First-principles data

| formula | space group | method | result |
|---|---|---|---|
| Li3AlBi2 | No. 72 | r²SCAN shifted to the HSE06 gap | n(0) 3.59; electronic part of the relative permittivity (εel) 12.9; refractive index n (λ = 589 nm) 4.36; double refraction at long wavelengths 0.338; birefringence at 589 nm 0.711; photon energy at which the direct absorption coefficient reaches 1 μm⁻¹ 1.26 eV |
| Sc5HfC4 | No. 12 | r²SCAN | G 87.9 GPa; Young modulus 212 GPa; ν 0.20; mass density 4.82 g/cc; inverse volume compressibility 118 GPa; elastic anisotropy index Aᵁ 0.16 |
| ScNi4Ga | No. 65 | r²SCAN | ΔHf -0.43 eV/atom |
| Sc2Pt3 | Fdd2 | r²SCAN | DOS at EF with SOC 0.39 per eV per atom; E_coh with spin-orbit coupling 5.84 eV/atom |
| Ba2Sr2Bi2S | No. 139 | r²SCAN+rVV10 | ΔE(VB1–VB2) 0.03 eV |
| Y4MgAu5 | No. 123 | r²SCAN | small-sphere absorption in water over the 400–700 nm range 32 μm²/μm³; small-sphere absorption in water over the 700–1350 nm range 5.1 μm²/μm³ |
| CsSnS3 | No. 2 | r²SCAN+rVV10 | ΔE(VB1–VB2) 0.23 eV |
| InSe3 | No. 1 | HSE06 | calculated VBM–CBM gap 1.45 eV |